DD-PBE0 on HSE06 geometries run on diamond cubic Si [Fd-3m], Au on Si's site next to C on Si's site, charge -1, spin 1, about C3v symmetry, nucleus: Si with 4 Si at 2.35 to 2.37 Å, 3.82 Å from the atom with the most spin, mean of 6 alike finished: N↑ − N↓ in the atom's Voronoi cell = 0.044 electrons